Calculated properties

compound; functional; remark; result
amorphous LaSiAlON (18.5 at.% La, 16.4 at.% Si, 6.2 at.% Al, 37.1 at.% O and 21.8 at.% N); a learned potential; -; "density (d) 4.721 g/cm^3; number density 69.43 atoms/nm³; mean coordination of the cations 5.382"
amorphous hafnium zinc oxide (Zn/(Hf+Zn) = 0.37); r2SCAN+rVV10; a learned potential made the glass; "mass per unit volume 8.264 g/cm^3; Young's modulus E 121 GPa; average cation coordination 5.57; mean bond length ⟨d⟩ 2.069 angstrom; E_form -3.10 eV per atom"
amorphous strontium tantalum yttrium aluminum oxide (Ta/(Sr+Ta+Y+Al) = 0.38, Y/(Sr+Ta+Y+Al) = 0.13, Al/(Sr+Ta+Y+Al) = 0.07); r2SCAN+rVV10; a learned potential made the glass; "mass per unit volume 5.945 g/cm^3; Young's modulus E 70.2 GPa; average cation coordination 6.14; mean bond length ⟨d⟩ 2.292 angstrom; E_form -3.31 eV per atom"
amorphous tantalum tellurium oxide (Ta/(Ta+Te) = 0.45); r2SCAN+rVV10; a learned potential made the glass; "mass per unit volume 6.252 g/cm^3; Young's modulus E 60.1 GPa; average cation coordination 4.80; mean bond length ⟨d⟩ 1.960 angstrom; E_form -2.04 eV per atom"
amorphous aluminum hafnium titanium oxide (Hf/(Al+Hf+Ti) = 0.33, Ti/(Al+Hf+Ti) = 0.16); r2SCAN+rVV10; a learned potential made the glass; "mass per unit volume 5.839 g/cm^3; Young's modulus E 161 GPa; average cation coordination 5.47; mean bond length ⟨d⟩ 1.953 angstrom; E_form -3.41 eV per atom"
amorphous zirconium hafnium niobium yttrium oxide (Hf/(Zr+Hf+Nb+Y) = 0.26, Nb/(Zr+Hf+Nb+Y) = 0.23, Y/(Zr+Hf+Nb+Y) = 0.15); r2SCAN+rVV10; a learned potential made the glass; "mass per unit volume 6.455 g/cm^3; Young's modulus E 129 GPa; average cation coordination 6.56; mean bond length ⟨d⟩ 2.127 angstrom; E_form -3.52 eV per atom"
amorphous titanium tantalum silicon barium oxide (Ta/(Ti+Ta+Si+Ba) = 0.4, Si/(Ti+Ta+Si+Ba) = 0.11, Ba/(Ti+Ta+Si+Ba) = 0.07); r2SCAN+rVV10; a learned potential made the glass; "mass per unit volume 5.589 g/cm^3; Young's modulus E 99.0 GPa; average cation coordination 5.66; mean bond length ⟨d⟩ 2.023 angstrom; E_form -3.15 eV per atom"
amorphous IGZO (Ga:Zn:In = 47:29:24); r2SCAN+rVV10; a learned potential made the glass; "mass per unit volume 5.739 g/cm^3; Young's modulus E 101 GPa; average cation coordination 4.71; mean bond length ⟨d⟩ 1.990 angstrom; E_form -1.83 eV per atom"
amorphous In66Si26Ga8 oxide; r2SCAN+rVV10; a learned potential made the glass; "mass per unit volume 5.615 g/cm^3; Young's modulus E 98.0 GPa; average cation coordination 5.13; mean bond length ⟨d⟩ 2.032 angstrom; E_form -2.14 eV per atom"
amorphous Se-As-In (28 at.% As and 12 at.% In, balance Se); r2SCAN+rVV10; a learned potential made the glass; "mass per unit volume 4.802 g/cm^3; Young's modulus E 20.1 GPa; CN_avg 2.81; mean bond length ⟨d⟩ 2.537 angstrom; E_form -0.190 eV per atom"
amorphous Se-Ge (24 at.% Ge, balance Se); a learned potential; -; "density (d) 3.910 g/cm^3; number density 30.41 atoms/nm³; ⟨CN⟩ 2.485"
amorphous titanium hafnium aluminum oxide (Hf/(Ti+Hf+Al) = 0.26, Al/(Ti+Hf+Al) = 0.11); r2SCAN+rVV10; a learned potential made the glass; "mass per unit volume 5.401 g/cm^3; Young's modulus E 132 GPa; average cation coordination 5.79; mean bond length ⟨d⟩ 1.982 angstrom; E_form -3.39 eV per atom"
amorphous aluminum hafnium lanthanum magnesium oxide (Hf/(Al+Hf+La+Mg) = 0.29, La/(Al+Hf+La+Mg) = 0.19, Mg/(Al+Hf+La+Mg) = 0.18); r2SCAN+rVV10; a learned potential made the glass; "mass per unit volume 6.011 g/cm^3; Young's modulus E 127 GPa; average cation coordination 5.54; mean bond length ⟨d⟩ 2.104 angstrom; E_form -3.45 eV per atom"
amorphous Mo-Si (39 at.% Si, balance Mo); r²SCAN; a learned potential made the glass; "mass per unit volume 7.827 g/cm^3; CN_avg 12.2; mean bond length ⟨d⟩ 2.777 angstrom; E_form -0.113 eV per atom"
amorphous HfZrON (26.9 at.% Hf, 7.2 at.% Zr, 61.3 at.% O and 4.6 at.% N); r2SCAN+rVV10; a learned potential made the glass; "mass per unit volume 8.699 g/cm^3; Young's modulus E 146 GPa; average cation coordination 6.33; mean bond length ⟨d⟩ 2.114 angstrom; E_form -3.57 eV per atom"
amorphous Se-Sb-Ge (15 at.% Sb and 13 at.% Ge, balance Se); r2SCAN+rVV10; a learned potential made the glass; "mass per unit volume 4.577 g/cm^3; Young's modulus E 15.1 GPa; CN_avg 2.46; mean bond length ⟨d⟩ 2.475 angstrom; E_form -0.124 eV per atom"
amorphous Ge-As-Se-S (28 at.% As, 23 at.% Se and 16 at.% S, balance Ge); r2SCAN+rVV10; a learned potential made the glass; "mass per unit volume 4.305 g/cm^3; Young's modulus E 29.1 GPa; CN_avg 2.94; mean bond length ⟨d⟩ 2.409 angstrom; E_form -0.0836 eV per atom"
amorphous Se-Te-Ge-S (37 at.% Te, 15 at.% Ge and 10 at.% S, balance Se); r2SCAN+rVV10; a learned potential made the glass; "mass per unit volume 4.728 g/cm^3; Young's modulus E 16.9 GPa; CN_avg 2.36; mean bond length ⟨d⟩ 2.499 angstrom; E_form -0.0466 eV per atom"
amorphous Al56Mg35B9 oxynitride with 8% N; r2SCAN+rVV10; a learned potential made the glass; "mass per unit volume 2.958 g/cm^3; Young's modulus E 134 GPa; average cation coordination 4.42; mean bond length ⟨d⟩ 1.878 angstrom; E_form -2.90 eV per atom"
amorphous Te-As-Ge-Se (31 at.% As, 18 at.% Ge and 9.2 at.% Se, balance Te); a learned potential; -; "density (d) 5.020 g/cm^3; number density 31.19 atoms/nm³; ⟨CN⟩ 2.729"
amorphous Ge48Se52; r2SCAN+rVV10; a learned potential made the glass; "mass per unit volume 4.746 g/cm^3; Young's modulus E 29.4 GPa; CN_avg 2.96; mean bond length ⟨d⟩ 2.491 angstrom; E_form -0.134 eV per atom"
amorphous ITO (In:Sn = 57:43); r2SCAN+rVV10; a learned potential made the glass; "mass per unit volume 6.740 g/cm^3; Young's modulus E 115 GPa; average cation coordination 5.81; mean bond length ⟨d⟩ 2.121 angstrom; E_form -1.77 eV per atom"
amorphous germanium silicon boron phosphorus oxide (Si/(Ge+Si+B+P) = 0.27, B/(Ge+Si+B+P) = 0.23, P/(Ge+Si+B+P) = 0.19); r2SCAN+rVV10; a learned potential made the glass; "mass per unit volume 2.777 g/cm^3; Young's modulus E 50.1 GPa; average cation coordination 3.87; mean bond length ⟨d⟩ 1.607 angstrom; E_form -2.32 eV per atom"
amorphous Fe84P16; r²SCAN; a learned potential made the glass; "mass per unit volume 7.202 g/cm^3; CN_avg 12.4; mean bond length ⟨d⟩ 2.573 angstrom; E_form -0.0696 eV per atom"
amorphous MgSiTaON (22.9 at.% Mg, 16.7 at.% Si, 4.4 at.% Ta, 33.6 at.% O and 22.4 at.% N); a learned potential; -; "density (d) 3.656 g/cm^3; number density 82.39 atoms/nm³; mean coordination of the cations 4.51"
amorphous Ta80Hf13Sc7 oxide; r2SCAN+rVV10; a learned potential made the glass; "mass per unit volume 7.534 g/cm^3; Young's modulus E 90.9 GPa; average cation coordination 5.74; mean bond length ⟨d⟩ 1.990 angstrom; E_form -3.14 eV per atom"
amorphous tin zirconium indium oxide (Zr/(Sn+Zr+In) = 0.28, In/(Sn+Zr+In) = 0.16); r2SCAN+rVV10; a learned potential made the glass; "mass per unit volume 6.241 g/cm^3; Young's modulus E 121 GPa; average cation coordination 6.02; mean bond length ⟨d⟩ 2.101 angstrom; E_form -2.28 eV per atom"
amorphous Hf60Lu28Y12 oxide; r2SCAN+rVV10; a learned potential made the glass; "mass per unit volume 9.055 g/cm^3; Young's modulus E 145 GPa; average cation coordination 6.46; mean bond length ⟨d⟩ 2.177 angstrom; E_form -3.78 eV per atom"
amorphous Ti28Si25Zr25Ge22 oxide; r2SCAN+rVV10; a learned potential made the glass; "mass per unit volume 3.880 g/cm^3; Young's modulus E 90.9 GPa; average cation coordination 5.02; mean bond length ⟨d⟩ 1.893 angstrom; E_form -2.92 eV per atom"
amorphous tantalum hafnium scandium oxide (Hf/(Ta+Hf+Sc) = 0.22, Sc/(Ta+Hf+Sc) = 0.1); r2SCAN+rVV10; a learned potential made the glass; "mass per unit volume 7.888 g/cm^3; Young's modulus E 116 GPa; average cation coordination 5.96; mean bond length ⟨d⟩ 2.020 angstrom; E_form -3.23 eV per atom"
amorphous Sb₄Se₃S₃; r2SCAN+rVV10; a learned potential made the glass; "mass per unit volume 4.668 g/cm^3; Young's modulus E 19.6 GPa; CN_avg 2.56; mean bond length ⟨d⟩ 2.576 angstrom; E_form -0.205 eV per atom"
amorphous zirconium lanthanum hafnium oxide (La/(Zr+La+Hf) = 0.28, Hf/(Zr+La+Hf) = 0.17); r2SCAN+rVV10; a learned potential made the glass; "mass per unit volume 6.351 g/cm^3; Young's modulus E 123 GPa; average cation coordination 6.58; mean bond length ⟨d⟩ 2.238 angstrom; E_form -3.72 eV per atom"